crystal; space group; system; method; remark; result
alpha-CuVO3; R-3; -; DFT (r2SCAN); -; "G 37 GPa; modulus of elasticity in tension 102 GPa"
triclinic Te3SeO8; P-1; -; r²SCAN+rVV10; -; ΔEf -1.04 eV/atom
monoclinic LaTaN3; P21/c; -; DFT (r2SCAN); -; "calculated density 8.79 g/cm^3; energy relative to competing phases 59 meV atom⁻¹; atomization energy per atom 6.62 eV/atom"
trigonal Ho2O2S (holmium oxysulfide); P-3m1; -; r²SCAN+rVV10; 4f moments left out; net magnetization 0.00 Bohr magnetons per atom
YSbSe3; R3m; -; DFT (r2SCAN); -; "G 17 GPa; modulus of elasticity in tension 41 GPa"
hexagonal LaAuCd; P-62m; gap: HSE06, wavelength: 193, period: 100, width: 30, height: 150; PBEsol, with independent particles; -; "Re(ñ) of the film at 193 nm 1.28; imaginary refractive index k of the film at 193 nm 1.84"
MnFeAl; P4/nmm; -; DFT (r2SCAN); -; "G 58 GPa; modulus of elasticity in tension 148 GPa"
trigonal CaY2Se3; P-3m1; -; DFT (r2SCAN); -; "calculated density 5.12 g/cm^3; energy relative to competing phases -3 meV atom⁻¹; atomization energy per atom 5.11 eV/atom; DOS(EF) 0.31 per eV per atom"